With r²SCAN, we obtain for the (001) surface of MnFeB2 (Amm2) (slab: large) a meta-GGA (r2SCAN) adsorption energy for *F of -0.923 eV.
With PBEsol, we obtain for S1 Sb1 Sc2 (R3̄m, No. 166) a shear modulus G of 51 GPa and a Young's modulus of 128 GPa.
Calculations on the (111) surface of Ti2Sn3 (Cmce) with RPBE yield an adsorption energy of atomic hydrogen at the GGA-RPBE level of -0.55 eV.
With r²SCAN+rVV10, against HSE06's band edges, we obtain for K on Cd's site in Mg2CdSeS2 (Cmc21) an acceptor ionization energy ΔEA from the valence band edge of 1.35 eV and a depth of the defect's deepest level from the nearer band edge of 1.35 eV.
Calculations on interstitial Ga in Mg2Ti3O8 (P63mc) with the study of a defect (r²SCAN, against HSE06's band edges, with one trapped carrier's self-interaction removed) yield a ΔEf of the defect at midgap under optimal growth conditions for its formation of -3.21 eV and a midgap interstitial formation energy E_form relative to the elemental phase of -3.21 eV.
With HSE06, we obtain for PrLuSe3 (Pnma) (remark: without spin-orbit coupling) a hole Fermi surface complexity factor (HSE06) of 1.5, a minimum effective mass of holes over all directions at the HSE06 level of 0.26 m_0, a largest eigenvalue of the HSE06 hole effective mass tensor of 1.62 m_0, a HSE06 minimum direct VB1–VB2 splitting near the VBM of 0.08 eV, an assured hole complexity factor calculated with the HSE06 hybrid functional of 1.5 and an assured hole DOS mass mdh calculated with the HSE06 hybrid functional of 0.74 m_0.
With r²SCAN+rVV10, we obtain for a neutral vacant iodine site in I5 In1 Sn2 (I4/mcm, No. 140) (I-rich regime) a ΔEf of 1.7 eV.
Calculations on B2 Ta3 (P4/mbm, No. 127) with LDA yield a V/N of 12 Å³/atom.